First-principles data

second intermediate in the aqueous cleavage of the Si-N bond of Si(OH)2-NH in the ring Si(OH)2NH(SiH2NH)3 (a cluster model of silicon nitride) by OH⁻, 3 further explicit waters, etchant at 1 mol/L, associative path; at this point: adduct / ωB97M-V/SMD//B3LYP-D4 / Si-N Wiberg bond order (bond to the leaving group): 0.36 / intrinsic atomic orbital charge on the central Si: 1.80 e / intrinsic atomic orbital charge on the leaving N: -0.96 e
diamond cubic Si, Au_Si–F_i center, N↑ − N↓ equivalent to 0 μB at q = +2 and 1 μB at q = +1 / HISS (remark: it has rearranged away from the named sites; such barriers missed their lab check, and real ones can be far lower) / Marcus capture barrier (electron capture at charge +2): 2.28 eV / classical capture barrier from the configuration-coordinate curves (hole capture at charge +1): 0.02 eV / Marcus capture barrier (hole capture at charge +1): 0.02 eV
freestanding Hf0.5Zr0.5O2 membrane with (001) faces and 6 cation layers, derived from the polar oIII polymorph (Pca2_1), polar axis c, Hf and Zr in alternate planes, with 1 × (O added as a peroxide) on each face per 26 Å² cell, faces named by its polarization as cut / r2SCAN+rVV10 (remark: not checked against measurements; the film left that phase as it relaxed, and what it became depends on the search) / mean bond length of O bound to 2 cations (at the polarization's negative face): 2.03 Å / mean Bader charge of O bound to 2 cations (at the polarization's negative face): -1.26 e / mean bond length of O bound to 3 cations (at the polarization's negative face): 2.05 Å / mean Bader charge of O bound to 3 cations (at the polarization's negative face): -1.27 e / mean bond length of O bound to 4 cations (at the polarization's negative face): 2.24 Å / mean Bader charge of O bound to 4 cations (at the polarization's negative face): -1.36 e
a-InGaZnO4 at a low density of 5.24 g/cm³, O atom (neighbours Ga at 1.86 Å (which has 4 O), Zn at 1.95 Å (4 O), In at 2.11 Å (5 O)), pristine structure from quench run 1, 1 eV line broadening, absolute energy scale set by the measured peak of ZnO / r2SCAN with half a core hole (remark: not checked against measurements; a learned potential made the glass) / peak cross-section of the O K-edge absorption (1st of 3 peaks): 1.01 Mb / peak cross-section of the O K-edge absorption (2nd of 3 peaks): 0.88 Mb / peak cross-section of the O K-edge absorption (3rd of 3 peaks): 0.47 Mb